DFT results

formula; case; functional; remark; result
otherwise bare Si(001)-(2×1); "reaction CH(CH3)2* → H* + C3H6(g) (β-hydride elimination; the group's β H atom goes to a surface Si atom that is two bonds from its site) at the two atoms of one dimer (Si-CH(CH3)2 and Si-H), 2.36 nm² surface cell"; transition-state theory on rev-vdW-DF2//r2SCAN+rVV10; "not checked against measurements; a state with two lone dangling bonds may have a lower, spin-polarized form"; "base-10 logarithm of the barrier-crossing rate constant in s⁻¹ at 400 °C 1.8; base-10 logarithm of the barrier-crossing rate constant in s⁻¹ at 600 °C 4.5; base-10 logarithm of the barrier-crossing rate constant in s⁻¹ at 800 °C 6.1; base-10 logarithm of the barrier-crossing rate constant in s⁻¹ at 1000 °C 7.3"
otherwise bare Si(001)-(2×1); "reaction SiH3* → SiH2* + H* (decomposition of an adsorbed fragment; the group's H moves to a surface Si atom that is three or more bonds from its site, and its Si atom bonds to a surface Si atom that is two bonds from its site) at the two atoms of one dimer (Ge-SiH3 and Ge-H), 2.36 nm² surface cell"; transition-state theory on rev-vdW-DF2//r2SCAN+rVV10; "r2SCAN+rVV10 missed its lab check on barriers; a bare dimer is flat rather than buckled in some state; a lower path may exist; a spin crossing wasn't calculated"; "base-10 logarithm of the barrier-crossing rate constant in s⁻¹ at 400 °C 5.8; base-10 logarithm of the barrier-crossing rate constant in s⁻¹ at 600 °C 7.4; base-10 logarithm of the barrier-crossing rate constant in s⁻¹ at 800 °C 8.3; base-10 logarithm of the barrier-crossing rate constant in s⁻¹ at 1000 °C 9.0"
β-Si3N4(0001) with 6.0 NH2 and 6.0 NH per nm²; "reaction N-H* + N-Hf(NEtMe)3* → (N)2Hf(NEtMe)2* + HNEtMe (later ligand exchange; following N-H* + Hf(NEtMe)4 → N-Hf(NEtMe)3* + HNEtMe; the grafted Hf is bonded to one NH and one NH2 of the surface), 1.50 nm² cell"; transition-state theory on HSE06-D3(BJ)//r2SCAN+rVV10; r2SCAN+rVV10 missed its lab check on barriers; "base-10 logarithm of the barrier-crossing rate constant in s⁻¹ at 100 °C 6.0; base-10 logarithm of the barrier-crossing rate constant in s⁻¹ at 200 °C 7.4; base-10 logarithm of the barrier-crossing rate constant in s⁻¹ at 300 °C 8.4; base-10 logarithm of the barrier-crossing rate constant in s⁻¹ at 400 °C 9.0"
hydroxylated (101) surface of α-cristobalite SiO2, 4.9 OH nm⁻², all single silanols; "reaction O-Hf(NEtMe)3* + H2Se → O-Hf(NEtMe)2(SeH)* + HNEtMe (co-reactant's ligand exchange; following O-H* + Hf(NEtMe)4 → O-Hf(NEtMe)3* + HNEtMe; the grafted Hf is bonded to one O and one OH of the surface), 1.63 nm² surface cell"; transition-state theory on rev-vdW-DF2//r2SCAN+rVV10; "r2SCAN+rVV10 missed its lab check on barriers; a lower path may exist"; "log10[k(300 °C)/s⁻¹], starting from the adsorbed state 7.2; log10[k(400 °C)/s⁻¹], starting from the adsorbed state 8.0"
otherwise Cl-terminated Ge(001)-(2×1); reaction SiH4(g) → SiH3* + H* (dissociative adsorption) at the two atoms of one dimer (bare Ge and bare Ge), 2.56 nm² surface cell; transition-state theory on HSE06-D3(BJ)//r2SCAN+rVV10; "r2SCAN+rVV10 missed its lab check on barriers; the adsorbed state is at another site"; "log10[k(300 °C)/s⁻¹], starting from the adsorbed state 7.1; log10[k(400 °C)/s⁻¹], starting from the adsorbed state 8.1; log10[k(500 °C)/s⁻¹], starting from the adsorbed state 8.8"
clean monoclinic HfO2(-111); reaction HfCl4 → HfCl3* + Cl* (dissociative adsorption), 1.31 nm² surface cell; transition-state theory on ωB97M-V//r2SCAN+rVV10; "r2SCAN+rVV10 missed its lab check on barriers; a lower path may exist"; "log10[k(100 °C)/s⁻¹], starting from the adsorbed state 1.0; log10[k(200 °C)/s⁻¹], starting from the adsorbed state 3.4; log10[k(300 °C)/s⁻¹], starting from the adsorbed state 5.0; log10[k(400 °C)/s⁻¹], starting from the adsorbed state 6.1"